First-principles data

- trigonal Pb3HfZrTiO9 (P3m1, No. 156): DFT-r2SCAN hole mass (harmonic mean over directions) 0.693 m_e